Simulation summary

diamond cubic Si in Fd-3m, Au on Si's site next to S on Si's site, charge -1, atom: Au with 3 Si at 2.34 Å and 1 S at 2.73 Å, part of the defect / r2SCAN ΔSCF (remark: such values missed their lab check, which had only other elements; the reference defect: the ground state's spin is unsure; one k-point can split like atoms by about 0.3 eV; the frozen core may make Au's shifts too large) / initial-state Au 4f binding-energy shift with respect to the Au_Si defect with charge -1: -1.09 eV